{"formula": "Sc₃RhC₄", "sg": "No. 12", "case": "compare: mixture", "xc": "RPBE against the same mixture relaxed again", "RPBE reaction energy for formation from the competing phases [meV atom⁻¹]": 12}